compound	space group	case	functional	remark	result
rhombohedral GeI3	R-3	at the lattice parameters of SiI3	evGW0@r2SCAN	-	theoretical smallest direct gap 4.264 eV
tetragonal Na2MgH4	I4/mmm	-	TASK	-	theoretical smallest direct gap 6.440 eV
cubic Rb3VTe4	I-43m	-	LDA	-	theoretical smallest direct gap 0.561 eV
β-Ag3VO4	-	-	MS1	-	theoretical smallest direct gap 0.988 eV
CuNiSbS3	P212121	-	HSE06	-	theoretical smallest direct gap 1.424 eV
monoclinic Ba2P2O7	C2/m	-	LC-ωPBE	-	theoretical smallest direct gap 12.26 eV; median energy of the optical transitions 20.34 eV
monoclinic Ga6AlN2As5	Cm	-	WC	doubtful: the gap is so narrow that the bands may be crossed or inverted	theoretical smallest direct gap 0.102 eV
tetragonal Zn2GeSiN4	I-4	-	PBEsol	-	theoretical smallest direct gap 2.535 eV